DFT results

Within DFT-PBEsol, a neutral Sc-site vacancy (8-fold site) in Cu2HfSc3 (space group P4/mmm) (supercell size: 24 atoms, reference: pure elements) (remark: doubtful) is found to have a ΔEf of 2.52 eV.